First-principles data

## NiSr₃O₄ (R3̄c)
DFT (PBEsol) results
modulus of rigidity (Hill average): 50.61 GPa
Young's modulus E in the Hill approximation: 128.6 GPa
C11: 184.4 GPa
C12: 72.06 GPa
C13: 50.92 GPa
C33: 136.7 GPa

## CuRhMo₂ (Pmmm)
PET-MAD-S 1.6 (machine-learned potential) results
modulus of rigidity (Hill average): 75.65 GPa
Young's modulus E in the Hill approximation: 204.6 GPa
Poisson's ratio (Voigt–Reuss–Hill average): 0.352
longitudinal sound velocity v_l (polycrystalline): 5.597 km/s
polycrystalline shear wave velocity: 2.672 km/s
θ_D from elastic constants: 370.9 K

## Zr2NTe (P63/mmc)
PET-MAD-S 1.6 (machine-learned potential) results
modulus of rigidity (Hill average): 84.99 GPa
Young's modulus E in the Hill approximation: 210.5 GPa
C11: 236.5 GPa
C12: 92.26 GPa
C13: 72.65 GPa
C33: 258.5 GPa

## Sr2Nb2S7 (Cmc21)
MACE-MPA-0 (machine-learned potential) results
remark: doubtful: it relaxed to a cell whose proportions differ from the given one's by over 8%
modulus of rigidity (Hill average): 13.74 GPa
Young's modulus E in the Hill approximation: 37.22 GPa
Poisson's ratio (Voigt–Reuss–Hill average): 0.354
longitudinal sound velocity v_l (polycrystalline): 4.152 km/s
polycrystalline shear wave velocity: 1.974 km/s
θ_D from elastic constants: 225.9 K

## Zn₂Co₃Ti (P4/mmm)
PET-OMat-S (machine-learned potential) results
modulus of rigidity (Hill average): 70.52 GPa
Young's modulus E in the Hill approximation: 184.1 GPa
C11: 210.7 GPa
C12: 144.4 GPa
C13: 120.7 GPa
C33: 227.6 GPa

## AuSnBi (F-43m)
PET-OMat-S (machine-learned potential) results
modulus of rigidity (Hill average): 10.02 GPa
Young's modulus E in the Hill approximation: 28.70 GPa
C11: 90.72 GPa
C12: 59.51 GPa
C44: 7.40 GPa
Poisson's ratio (Voigt–Reuss–Hill average): 0.432

## Al4Se3S3 (Cm)
HSE06+D3(BJ) results
modulus of rigidity (Hill average): 28.28 GPa
Young's modulus E in the Hill approximation: 71.27 GPa
maximum zone-centre vibrational frequency of the computational cell: 525.4 cm^-1
excess enthalpy over a mechanical mixture of P3m1 Al₂Se₃ and P3m1 Al₂S₃: 11.38 meV/atom
Poisson's ratio (Voigt–Reuss–Hill average): 0.260

## α-AlF3 (R-3c)
PET-OMAD-S (machine-learned potential) results
modulus of rigidity (Hill average): 57.18 GPa
Young's modulus E in the Hill approximation: 111.9 GPa
C11: 101.8 GPa
C12: -42.74 GPa
C13: 25.39 GPa
C33: 158.9 GPa

## Mg₂CdSe₂Te (Cmc2₁)
PET-OMAD-S+D3(BJ) (machine-learned potential) results
modulus of rigidity (Hill average): 12.35 GPa
Young's modulus E in the Hill approximation: 34.04 GPa
Poisson's ratio (Voigt–Reuss–Hill average): 0.378
longitudinal sound velocity v_l (polycrystalline): 3.760 km/s
polycrystalline shear wave velocity: 1.667 km/s
θ_D from elastic constants: 184.9 K

## AuLiTe (P6₃mc)
DFT (PBEsol) results
modulus of rigidity (Hill average): 13.48 GPa
Young's modulus E in the Hill approximation: 37.58 GPa
C11: 84.06 GPa
C12: 62.63 GPa
C13: 36.75 GPa
C33: 90.98 GPa

## SnNaKF₆ (P312)
DFT (PBEsol) results
modulus of rigidity (Hill average): 10.36 GPa
Young's modulus E in the Hill approximation: 26.83 GPa
C11: 44.05 GPa
C12: 22.41 GPa
C13: 14.18 GPa

## Mn₂CaNP (Cmcm)
DFT (r2SCAN) results
remark: doubtful
modulus of rigidity (Hill average): 77.82 GPa
Young's modulus E in the Hill approximation: 181.8 GPa
Poisson's ratio (Voigt–Reuss–Hill average): 0.168
longitudinal sound velocity v_l (polycrystalline): 6.410 km/s
polycrystalline shear wave velocity: 4.049 km/s
θ_D from elastic constants: 555.1 K

## W₂Ti₂C₃ (I4/mmm)
PET-OMat-S (machine-learned potential) results
modulus of rigidity (Hill average): 135.9 GPa
Young's modulus E in the Hill approximation: 341.5 GPa
C11: 534.5 GPa
C12: 136.3 GPa
C13: 101.8 GPa
C33: 384.3 GPa

## HgAg₂SiSSe₃ (Cm)
BEEF-vdW results
modulus of rigidity (Hill average): 9.96 GPa
Young's modulus E in the Hill approximation: 27.06 GPa
Poisson's ratio (Voigt–Reuss–Hill average): 0.359
longitudinal sound velocity v_l (polycrystalline): 2.843 km/s
polycrystalline shear wave velocity: 1.333 km/s

## AlAuI₄ (I4̄)
DFT (PBEsol) results
modulus of rigidity (Hill average): 6.12 GPa
Young's modulus E in the Hill approximation: 15.03 GPa
C11: 13.89 GPa
C12: 3.67 GPa
C13: 8.36 GPa

## Cu₂TiSc (Pmma)
SevenNet-l3i5 (machine-learned potential) results
remark: doubtful
modulus of rigidity (Hill average): 37.63 GPa
Young's modulus E in the Hill approximation: 101.5 GPa
Poisson's ratio (Voigt–Reuss–Hill average): 0.349
longitudinal sound velocity v_l (polycrystalline): 5.332 km/s
polycrystalline shear wave velocity: 2.568 km/s
θ_D from elastic constants: 341.1 K